Computed values

We ran rMS-RPBEl on monoclinic GdTaO4 (space group P2/c) and found that its maximum site-projected spin moment is 6.812 μB.